First-principles data

crystal; symmetry; system; functional; remark; result
beta-Si3N4; -; v_N, at the N site with 3 Si neighbors (average distance 1.74 Å), spin moment 1 μB in the 0 charge state and 0 μB in the -1 charge state, with the 0 charge state in a metastable structure; DD-r²SCAN; such values missed their lab check; "emission bandwidth at 0 K for electron capture by a center of charge 0 0.62 eV; full width at half maximum of the emission band at 0 K for hole capture at charge -1 0.62 eV"
amorphous Ga-Zn oxide (Ga:Zn = 1:2); -; "O atom (bonded to 2 Ga and 1 Zn; 3.92 Å from the defect) at interstitial H (charge +1; as a hydroxyl; nearest metals Ga at 2.4 Å, Zn at 2.5 Å, Zn at 2.5 Å, Zn at 2.6 Å and Zn at 2.8 Å)"; DFT (r2SCAN); "not checked against measurements; a learned potential made the glass; includes a lasting rearrangement of the glass; without the cell's charged background, about 0.2 eV higher per unit of positive charge; with the core hole its sign may differ"; "O 1s XPS binding energy shift (initial-state approximation) referenced to the mean of all O sites in the defect-free film -0.07 eV; O 1s binding energy shift without final-state effects, relative to the same atom in the absence of the defect 0.10 eV"
gaseous CF3OO⁺; -; triplet, in loosely held pieces, cation of: trifluoromethylperoxyl radical; ωB97X-D3(BJ); -; "per-atom F Hirshfeld charge 0.13 e; net atomic charge of carbon in the Hirshfeld scheme 0.51 e; min. signed Hirshfeld charge on one O atom -0.01 e; maximum Hirshfeld atomic charge q_max(O) 0.11 e; Hirshfeld spin density on each fluorine atom 0.01; integrated spin density on the C atom (Hirshfeld partitioning) 0.02"
perovskite LaScO3; -; (001) film at 0% biaxial strain, space group Pnma; DFT-PBEsol; not checked against measurements; "strain energy referenced to the fully relaxed, stress-free cell 0.2 meV per formula unit; mean in-plane stress σ_∥ (tension positive) 0.1 GPa"
free-standing (100) slab of monoclinic (P21/c) Hf0.5Zr0.5O2 with 6 cation layers; -; layered Hf/Zr ordering, 3 adsorbed H2O per face, 27 Å² surface cell; r²SCAN+rVV10; not checked against measurements; "effective coordination number in cation layer 1 from the surface, averaged over both faces 6.8; effective coordination number in cation layer 2 from the surface, averaged over both faces 6.8; effective coordination number in cation layer 3 from the surface, averaged over both faces 6.8"
amorphous HfO2 with 6.7 F per nm²; -; "surface Hf atom (bonded to 3 O and 3 F, and to O of the adsorbate; 2.5 Å below the adsorbate-free surface's top heavy atom) beside reacted acetic acid (split into C2H3O2 (on Hf) and H (on O)), coverage 0.84 per nm²"; HSE06 ΔSCF on r²SCAN+rVV10 geometries; "its lab check passed, but had no case like this; one small patch, and a learned potential made the glass; the surface is metastable, as it has a lower form; its calibration, in a metal, may not carry over; other products may be lower; less sure for a transition metal in a compound"; Hf 4f7/2 core-level binding energy (CLBE, from the surface's pre-adsorption vacuum level, aligned to one measured peak) 22.92 eV
bare a-InGaZnO4 surface; -; "surface O atom (bonded to Ga, Zn and In; 2.0 Å below the surface's top heavy atom)"; r²SCAN ΔSCF on r²SCAN+rVV10 geometries; "its lab check passed, but had no case like this; one small patch, and a learned potential made the glass"; "O 1s BE (vs. E_vac, one-point calibration to experiment) 536.06 eV; oxygen 1s core-electron binding energy shift (ΔCEBE) from the same level in the substrate 0.02 eV; O 1s core-level shift excluding final-state screening, relative to the same line of the substrate -0.07 eV; O 1s final-state shift vs. the substrate line 0.09 eV"
GeCl3(OAc)⁺ → GeCl2(OAc)⁺ + Cl (gas phase); -; -; ωB97M-V//ωB97X-D3(BJ); not checked against measurements; reaction energy for dissociation at 0 K 0.83 eV
WC (tungsten carbide); P-6m2, no. 187; self-supporting film (orientation (0001), thickness 4.12 nm), 29-atomic-layer slab, W termination on both surfaces, 300 K, current ∥ [11-20]; PBEsol on rescaled r²SCAN geometries; not checked against measurements; "width-normalised Sharvin conductance G_Sh/W 17.8 G₀/nm; ballistic conductance per unit area 0.336 ×10¹⁵ S/m²; specific ballistic conductance (G/A) divided by its bulk value 1.11; electrical conductivity normalized to the bulk value for the same constant relaxation time 1.09"
a single Mo adatom on Co(0001) with a quarter monolayer of S; -; -; transition-state theory on r²SCAN+rVV10; "not checked against measurements; the added element's arrangement is assumed; the prefactor is assumed, and may be tenfold off"; "k_hop per path along the easiest direction (T = 25 °C) 0.00097 s⁻¹; k_hop per path along the easiest direction (T = 100 °C) 1.8 s⁻¹; k_hop per path along the easiest direction (T = 250 °C) 11000 s⁻¹; k_hop per path along the easiest direction (T = 400 °C) 1.4e+06 s⁻¹"
reaction Mo(N(CH3)2)2(NH3)* → Mo(N(CH3)2)2* + NH3* on Mo/N-terminated β-Mo2N(001); -; -; RPBE//rev-vdW-DF2; -; E_TS − E_IS, with the adsorbed reactant as initial state 0.83 eV
diamond cubic Si; -; vacancy-mediated carbon diffusion on the silicon sublattice, path: the lowest for long-range travel, charge -1; hybrid DFT (HSE06); "a rival form or path lies close; the same calculation in r2SCAN missed its lab check"; "lowest principal value of the elastic dipole difference, saddle point minus orientation-averaged ground state (positive = expansive) -28.6 eV; middle principal value of the elastic dipole difference between the transition state and the orientational average of the ground state, positive for expansion -0.6 eV; largest principal value of the saddle-point elastic dipole tensor relative to the orientationally averaged ground-state dipole tensor (positive for lattice expansion) 13.2 eV"
the gas-phase dissociative electron attachment e⁻ + SOF3 → SOF2 + F⁻; -; -; r²SCAN-D4//ωB97X-D3(BJ); not checked against measurements; thermochemical threshold at 0 K -1.96 eV
gas-phase GeCl2(NH3) fragmentation yielding GeCl2 and NH3; -; -; CCSD(T)//ωB97X-D3(BJ); not checked against measurements; dissociation energy at 0 K 0.83 eV
single Cu impurity atom in glassy SiO2 with 1 OH group to 6 Si; -; total charge +1, sample mean over the set of cells; HSE06 on r²SCAN geometries; "not checked against measurements; the glass is a bond-switching model"; energy barrier to migrate 10 Å from the most stable site 0.89 eV
Pd-site Pt in amorphous Pd78Cu6Si16; -; averaged over the different sites; RPBE on r²SCAN geometries; "the same calculation in r2SCAN missed its lab check; a learned potential made the glass; some hops end in hardly any well; sites were chosen for an easy hop of the host's atom"; ΔQ relative to Pd self-diffusion (ΔE_m − E_b, vacancy mechanism, E_b > 0 for attraction) 0.11 eV
a-In-Ga-O (cation ratio In:Ga = 3:1); -; "15 O atoms (those within 4 Å of the defect) at an O vacancy holding one H (charge +1; as H on metal; the missing O was bonded to 1 In and 2 Ga; nearest metals Ga at 2.1 Å, In at 2.3 Å, Ga at 2.7 Å, Ga at 3.3 Å and In at 3.5 Å)"; DFT (r2SCAN); "not checked against measurements; a learned potential made the glass; without the cell's charged background, about 0.2 eV higher per unit of positive charge"; average O 1s XPS binding-energy shift (initial-state approximation, referenced to the same atoms without the defect) 0.10 eV
amorphous SiO2 with 4.1 OH per nm²; -; "reaction O-Si(OEt)3* + H2O → O-Si(OH)(OEt)2* + EtOH (co-reactant's ligand exchange; following O-H* + Si(OEt)4 → O-Si(OEt)3* + EtOH; the grafted Si is bonded to one O of the surface), 1.45 nm² cell"; ωB97M-V//r²SCAN+rVV10 with a CCSD(T) cluster correction; "r2SCAN+rVV10 missed its lab check on barriers; a higher saddle may lie on the way; a lower path may exist; one patch of a glass that a learned potential made"; "E_a (relative to the adsorbed state) 1.29 eV; transition-state energy relative to the separated reactants 0.82 eV; energy barrier of the reverse surface reaction, from adsorbed products 0.78 eV"
the 180° domain wall on (110) in polar orthorhombic (Pca21) Hf0.5Zr0.5O2; -; with the tetragonal pattern kept and the polar layers shifted by half a cell, cations ordered in planes that alternate along b; r²SCAN+rVV10; not checked against measurements; "polarization discontinuity across the wall, O retained in its cation tetrahedron 108.1 μC cm⁻²; domain-wall expansion (wall-normal) 8 pm"
Al(CH3)Br on the Al-terminated (110) surface of Al3Ta; -; -; optB88-vdW//rev-vdW-DF2; the same calculation in rev-vdW-DF2 missed its lab check; formation energy referenced to solid Al and gas-phase HBr, CH4 and H2 -1.63 eV
gaseous SiCl3(NMe2)⁻; -; doublet, anion of: trichloro(dimethylamino)silane; ωB97X-D3(BJ); -; max. bond angle Cl-Si-N 104 degrees
wz-AlN with B on 8.33% of all cation sites, ordered into alternate cation layers along c; -; σ = 0, Al44B4N48 supercell; DFT (r2SCAN); -; piezoelectrically stiffened longitudinal sound velocity along the c axis 11.32 km s⁻¹
sigma-5 (210)[001] symmetric tilt grain boundary in fcc Ir with Mn impurity; -; area per solute atom of 0.83 nm²; DFT-PBEsol; "only its sign in r2SCAN was checked against measurements; the fracture surfaces are metastable"; Rice-Wang embrittlement energy per solute atom, signed negative for embrittlers and positive for cohesion enhancers, solute at its lowest-energy site on either fracture surface -0.81 eV
rutile-type TiO2; -; coherent (001) epitaxy on IrO2, film space group P42/mnm, axes as in ideal rutile, chosen so that a ≤ b; PBEsol on r²SCAN+rVV10 geometries; not checked against measurements; "mean Born effective charge Z*_aa of Ti 6.55 e; ⟨Z*_bb⟩ of Ti 6.55 e; average Born effective charge of Ti along the c axis 7.51 e; mean Born effective charge Z*_aa of O -3.27 e; ⟨Z*_bb⟩ of O -3.27 e; average Born effective charge of O along the c axis -3.75 e"